Computed values

When an O atom (neighbours Ga at 1.81 Å (which has 4 O), Zn at 1.94 Å (4 O), In at 2.01 Å (5 O)) in amorphous oxide with a metal composition of In:Ga:Zn = 1:4:1 (defect-free, quenched sample 3, 1 eV broadening, energy scale calibrated to ZnO's measured peak) is calculated with LAK with a full core hole on r2SCAN geometries (remark: such values missed their lab check; a learned potential made the glass), the O K-edge XANES onset energy at σ = 0.25 Mb is 531.92 eV, the absorption-weighted mean photon energy ⟨E⟩ at the O K edge from 528 to 548 eV is 538.72 eV, the O K-edge XANES peak energy (peak 1 of 2) is 535.8 eV and the energy position of oxygen K-edge XANES peak 2 of 2 is 538.2 eV.
We ran r2SCAN with half a core hole on an O atom (neighbours Ga at 1.81 Å (which has 4 O), Zn at 1.95 Å (5 O), In at 2.14 Å (5 O)) in amorphous InGaZnO4 (cooled at 270 K/ps) (defect-free, quenched sample 6, 1 eV broadening, energy scale calibrated to ZnO's measured peak) (remark: such values missed their lab check; a learned potential made the glass) and found that its O K-edge XANES onset energy at σ = 0.25 Mb is 531.71 eV, its absorption-weighted mean photon energy ⟨E⟩ at the O K edge from 528 to 548 eV is 538.99 eV, its O K-edge XANES peak energy (peak 1 of 2) is 535.0 eV and its energy position of oxygen K-edge XANES peak 2 of 2 is 539.9 eV.
We ran LAK with a full core hole on r2SCAN geometries on an O atom (neighbours Zn at 1.99 Å (which has 4 O), In at 2.13 Å (5 O), In at 2.14 Å (5 O), In at 2.15 Å (5 O); 2.81 Å from the defect) at an O vacancy (charge +2; the missing O was bonded to 3 In and 1 Zn; nearest metals In at 2.0 Å, Zn at 2.2 Å, In at 2.4 Å, In at 2.5 Å and In at 3.5 Å) in non-crystalline In-Zn oxide of metal composition In:Zn = 1:1 (1 eV broadening, energy scale calibrated to ZnO's measured peak) (remark: such values missed their lab check; a learned potential made the glass) and found that its O K-edge XANES onset energy at σ = 0.25 Mb is 532.11 eV, its absorption-weighted mean photon energy ⟨E⟩ at the O K edge from 528 to 548 eV is 538.13 eV, its O K-edge XANES peak energy (peak 1 of 2) is 533.4 eV and its energy position of oxygen K-edge XANES peak 2 of 2 is 535.5 eV.
When an O atom (neighbours Zn at 1.93 Å (which has 4 O), Zn at 1.96 Å (4 O), In at 2.17 Å (6 O), In at 2.35 Å (6 O)) in non-crystalline In-Zn oxide of metal composition In:Zn = 1:2 (defect-free, quenched sample 3, 1 eV broadening, energy scale calibrated to ZnO's measured peak) is calculated with r2SCAN with half a core hole (remark: such values missed their lab check; a learned potential made the glass), the O K-edge XANES onset energy at σ = 0.25 Mb is 531.30 eV, the absorption-weighted mean photon energy ⟨E⟩ at the O K edge from 528 to 548 eV is 538.74 eV, the O K-edge XANES peak energy (peak 1 of 4) is 533.5 eV, the energy position of oxygen K-edge XANES peak 2 of 4 is 536.6 eV, the E_peak (O K-edge absorption, peak 3 of 4) is 538.2 eV and the E_peak (O K-edge XAS, peak 4 of 4) is 543.1 eV.
When the O atom (of those within 4 Å) whose 1s level changes most at an O vacancy (charge 0) in non-crystalline Ga-Zn oxide of metal composition Ga:Zn = 1:5 is calculated with LAK with a full core hole on r2SCAN geometries (remark: such values missed their lab check; a learned potential made the glass; some sites include a lasting rearrangement of the glass), the 3-site average of the K-shell photoabsorption threshold E_th of O in 3-fold Zn coordination (0.25 Mb crossing, 1 eV smearing, calibrated to the experimental ZnO peak position) is 531.34 eV, the 9-site average of the K-shell photoabsorption threshold E_th of O in 4-fold Zn coordination (0.25 Mb crossing, 1 eV smearing, calibrated to the experimental ZnO peak position) is 531.69 eV, the mean O K-edge centroid energy for 28 sites (528–548 eV window, 1 eV broadening, calibrated against the experimental ZnO peak) is 538.65 eV, the spectral centre of mass of the O K-edge absorption (528 to 548 eV, 1 eV smearing, calibrated using the measured peak of ZnO, minimum among 28 sites) is 538.37 eV, the spectral centre of mass of the O K-edge absorption (528 to 548 eV, 1 eV smearing, calibrated using the measured peak of ZnO, maximum among 28 sites) is 538.96 eV and the O K-edge centroid scatter (1σ, 28 sites) is 0.14 eV.
We ran LAK with a full core hole on r2SCAN geometries on an O atom (neighbours In at 2.00 Å (which has 6 O), In at 2.10 Å (6 O), In at 2.10 Å (5 O); 3.4 Å from the defect) at an O vacancy (charge 0; the missing O was bonded to 2 In and 2 Zn; nearest metals Zn at 1.6 Å, In at 1.7 Å, In at 2.4 Å, Zn at 2.4 Å and Zn at 3.7 Å) in amorphous oxide with a metal composition of In:Ga:Zn = 2:1:3 (1 eV broadening, energy scale calibrated to ZnO's measured peak) (remark: such values missed their lab check; a learned potential made the glass) and found that its O K-edge XANES onset energy at σ = 0.25 Mb is 531.28 eV, its absorption-weighted mean photon energy ⟨E⟩ at the O K edge from 528 to 548 eV is 538.28 eV, its O K-edge XANES peak energy (peak 1 of 3) is 532.8 eV, its energy position of oxygen K-edge XANES peak 2 of 3 is 537.5 eV and its E_peak (O K-edge absorption, peak 3 of 3) is 539.7 eV.
We ran r2SCAN with a full core hole on an O atom (neighbours Ga at 1.89 Å (which has 4 O), Ga at 1.89 Å (4 O), In at 2.27 Å (5 O), In at 2.28 Å (6 O); 2.49 Å from the defect) at an O vacancy (charge +2; the missing O was bonded to 3 In and 1 Ga; nearest metals Ga at 2.3 Å, In at 2.6 Å, In at 2.6 Å, In at 2.6 Å and Zn at 2.7 Å) in amorphous In-Ga-Zn oxide (In:Ga:Zn = 4:1:1) (1 eV broadening, energy scale calibrated to ZnO's measured peak) (remark: such values missed their lab check; a learned potential made the glass) and found that its O K-edge XANES onset energy at σ = 0.25 Mb is 532.61 eV, its absorption-weighted mean photon energy ⟨E⟩ at the O K edge from 528 to 548 eV is 538.62 eV, its O K-edge XANES peak energy (peak 1 of 2) is 535.0 eV and its energy position of oxygen K-edge XANES peak 2 of 2 is 538.9 eV.
We ran r2SCAN with a full core hole on an O atom (neighbours In at 2.09 Å (which has 5 O), In at 2.22 Å (6 O), In at 2.24 Å (6 O), In at 2.25 Å (6 O)) in amorphous oxide with a metal composition of In:Ga:Zn = 10:1:1 (defect-free, quenched sample 5, 1 eV broadening, energy scale calibrated to ZnO's measured peak) (remark: such values missed their lab check; a learned potential made the glass) and found that its O K-edge XANES onset energy at σ = 0.25 Mb is 531.72 eV, its absorption-weighted mean photon energy ⟨E⟩ at the O K edge from 528 to 548 eV is 538.14 eV, its O K-edge XANES peak energy (peak 1 of 2) is 533.6 eV and its energy position of oxygen K-edge XANES peak 2 of 2 is 538.6 eV.
When an O atom (neighbours Ga at 1.82 Å (which has 4 O), Ga at 2.06 Å (5 O), Zn at 2.06 Å (4 O), In at 2.25 Å (6 O)) in amorphous oxide with a metal composition of In:Ga:Zn = 2:2:1 (defect-free, quenched sample 7, 1 eV broadening, energy scale calibrated to ZnO's measured peak) is calculated with LAK with a full core hole on r2SCAN geometries (remark: such values missed their lab check; a learned potential made the glass), the O K-edge XANES onset energy at σ = 0.25 Mb is 532.08 eV, the absorption-weighted mean photon energy ⟨E⟩ at the O K edge from 528 to 548 eV is 538.94 eV, the O K-edge XANES peak energy (peak 1 of 4) is 534.7 eV, the energy position of oxygen K-edge XANES peak 2 of 4 is 538.9 eV, the E_peak (O K-edge absorption, peak 3 of 4) is 541.6 eV and the E_peak (O K-edge XAS, peak 4 of 4) is 545.7 eV.
When an O atom (neighbours In at 2.13 Å (which has 6 O), In at 2.19 Å (6 O), In at 2.25 Å (6 O), In at 2.28 Å (6 O)) in In₂O₃ with an amorphous structure (defect-free, quenched sample 7, 1 eV broadening, energy scale calibrated to ZnO's measured peak) is calculated with r2SCAN with half a core hole (remark: such values missed their lab check; a learned potential made the glass), the O K-edge XANES onset energy at σ = 0.25 Mb is 531.23 eV, the absorption-weighted mean photon energy ⟨E⟩ at the O K edge from 528 to 548 eV is 538.32 eV, the O K-edge XANES peak energy (peak 1 of 2) is 533.4 eV and the energy position of oxygen K-edge XANES peak 2 of 2 is 537.8 eV.
When an O atom (neighbours Zn at 1.97 Å (which has 4 O), Zn at 2.03 Å (5 O), In at 2.21 Å (6 O), In at 2.22 Å (6 O); 3.74 Å from the defect) at an O vacancy (charge +2; the missing O was bonded to 3 In; nearest metals In at 2.1 Å, In at 2.3 Å, In at 2.9 Å, Zn at 2.9 Å and Zn at 3.1 Å) in non-crystalline In-Zn oxide of metal composition In:Zn = 1:5 (1 eV broadening, energy scale calibrated to ZnO's measured peak) is calculated with r2SCAN with half a core hole (remark: such values missed their lab check; a learned potential made the glass; includes a lasting rearrangement of the glass), the O K-edge XANES onset energy at σ = 0.25 Mb is 531.46 eV, the absorption-weighted mean photon energy ⟨E⟩ at the O K edge from 528 to 548 eV is 538.57 eV, the O K-edge XANES peak energy (peak 1 of 4) is 533.5 eV, the energy position of oxygen K-edge XANES peak 2 of 4 is 537.0 eV, the E_peak (O K-edge absorption, peak 3 of 4) is 539.3 eV and the E_peak (O K-edge XAS, peak 4 of 4) is 543.9 eV.
When an O atom (of a hydroxyl; neighbours Ga at 1.91 Å (which has 4 O), In at 2.25 Å (5 O), Zn at 2.45 Å (5 O); H at 0.982 Å; 0.98 Å from the defect) at interstitial H (charge +1; as a hydroxyl; nearest metals Ga at 2.5 Å, In at 2.7 Å, In at 2.9 Å, Zn at 3.1 Å and Ga at 3.1 Å) in amorphous In-Ga-Zn oxide (In:Ga:Zn = 2:3:1) (1 eV broadening, energy scale calibrated to ZnO's measured peak) is calculated with r2SCAN with half a core hole (remark: such values missed their lab check; a learned potential made the glass), the O K-edge XANES onset energy at σ = 0.25 Mb is 533.66 eV, the absorption-weighted mean photon energy ⟨E⟩ at the O K edge from 528 to 548 eV is 540.10 eV and the energy of the absorption maximum in the single-peaked O K-edge spectrum is 539.3 eV.
When an O atom (neighbours Ga at 1.89 Å (which has 4 O), Zn at 1.95 Å (4 O), Ga at 1.95 Å (5 O); 2.87 Å from the defect) at an O vacancy (charge +2; the missing O was bonded to 1 In, 1 Ga and 2 Zn; nearest metals Zn at 2.6 Å, Zn at 2.9 Å, Ga at 3.1 Å, In at 3.1 Å and In at 3.4 Å) in amorphous In-Ga-Zn oxide (In:Ga:Zn = 3:1:2) (1 eV broadening, energy scale calibrated to ZnO's measured peak) is calculated with r2SCAN with a full core hole (remark: such values missed their lab check; a learned potential made the glass; includes a lasting rearrangement of the glass), the O K-edge XANES onset energy at σ = 0.25 Mb is 532.31 eV, the absorption-weighted mean photon energy ⟨E⟩ at the O K edge from 528 to 548 eV is 538.52 eV, the O K-edge XANES peak energy (peak 1 of 3) is 534.7 eV, the energy position of oxygen K-edge XANES peak 2 of 3 is 537.8 eV and the E_peak (O K-edge absorption, peak 3 of 3) is 541.0 eV.
When an O atom (neighbours Ga at 1.82 Å (which has 3 O), Ga at 1.89 Å (5 O), In at 2.10 Å (6 O); 2.7 Å from the defect) at an O vacancy (charge 0; the missing O was bonded to 3 Ga; nearest metals Ga at 1.4 Å, Ga at 1.6 Å, Ga at 2.3 Å, In at 3.2 Å and In at 3.7 Å) in non-crystalline In-Ga oxide of metal composition In:Ga = 1:2 (1 eV broadening, energy scale calibrated to ZnO's measured peak) is calculated with r2SCAN with a full core hole (remark: such values missed their lab check; a learned potential made the glass; includes a lasting rearrangement of the glass), the O K-edge XANES onset energy at σ = 0.25 Mb is 532.20 eV, the absorption-weighted mean photon energy ⟨E⟩ at the O K edge from 528 to 548 eV is 539.06 eV, the O K-edge XANES peak energy (peak 1 of 4) is 533.9 eV, the energy position of oxygen K-edge XANES peak 2 of 4 is 537.1 eV, the E_peak (O K-edge absorption, peak 3 of 4) is 539.1 eV and the E_peak (O K-edge XAS, peak 4 of 4) is 543.1 eV.
When an O atom (neighbours Ga at 1.86 Å (which has 4 O), Ga at 2.04 Å (5 O), Zn at 2.14 Å (5 O), In at 2.41 Å (6 O); 2.33 Å from the defect) at an O vacancy (charge +2; the missing O was bonded to 2 Ga and 1 Zn; nearest metals Ga at 2.0 Å, Zn at 2.2 Å, Ga at 2.2 Å, Ga at 2.9 Å and Ga at 2.9 Å) in amorphous In-Ga-Zn oxide (In:Ga:Zn = 1:3:2) (1 eV broadening, energy scale calibrated to ZnO's measured peak) is calculated with r2SCAN with half a core hole (remark: such values missed their lab check; a learned potential made the glass), the O K-edge XANES onset energy at σ = 0.25 Mb is 532.19 eV, the absorption-weighted mean photon energy ⟨E⟩ at the O K edge from 528 to 548 eV is 538.45 eV, the O K-edge XANES peak energy (peak 1 of 2) is 535.0 eV and the energy position of oxygen K-edge XANES peak 2 of 2 is 540.0 eV.
When an O atom (neighbours Zn at 1.97 Å (which has 4 O), In at 2.20 Å (5 O), In at 2.27 Å (7 O), In at 2.37 Å (6 O); 2.76 Å from the defect) at an O vacancy (charge +2; the missing O was bonded to 3 In; nearest metals In at 2.1 Å, In at 2.6 Å, In at 3.4 Å, In at 3.5 Å and In at 3.5 Å) in non-crystalline In-Zn oxide of metal composition In:Zn = 2:1 (1 eV broadening, energy scale calibrated to ZnO's measured peak) is calculated with r2SCAN with a full core hole (remark: such values missed their lab check; a learned potential made the glass), the O K-edge XANES onset energy at σ = 0.25 Mb is 531.38 eV, the absorption-weighted mean photon energy ⟨E⟩ at the O K edge from 528 to 548 eV is 537.93 eV, the O K-edge XANES peak energy (peak 1 of 2) is 533.3 eV and the energy position of oxygen K-edge XANES peak 2 of 2 is 537.4 eV.